{"formula": "SiSb4Te7", "sg": "P-3m1", "xc": "rev-vdW-DF2", "average volume per atom [A^3/atom]": 31.2}
{"formula": "Sn₂TaS₆", "sg": "R-3, rhombohedral", "case": "+1.5% shear strain between [11-20] and [0001]", "xc": "HSE06 hybrid DFT", "electronic DOS in a window of about ±0.2 eV centered on the Fermi energy [states/eV per atom]": 0.190}
{"formula": "CoCs₅SeO₂", "sg": "P4/mmm, tetragonal", "xc": "AM05+U+SOC", "largest atomic spin magnetic moment [Bohr magnetons]": 1.902, "highest atom-resolved orbital moment mL in absolute value [Bohr magnetons]": 0.016}
{"formula": "AuIn2", "sg": "Fm-3m", "xc": "DFT-LDA", "electronic DOS in a window of about ±0.2 eV centered on the Fermi energy [states/eV per atom]": 0.343, "Fermi-surface average of vF [10⁵ m/s]": 11.66}